Calculated properties

Q: What does optB88-vdW give for Pd8CuAu (Cmmm) (remark: doubtful: it includes the strain energy of another functional's geometry)?
A: The Pd4Cu–Pd4Au mixing energy (I4/mmm endmembers as reference) is -1.694 meV/atom.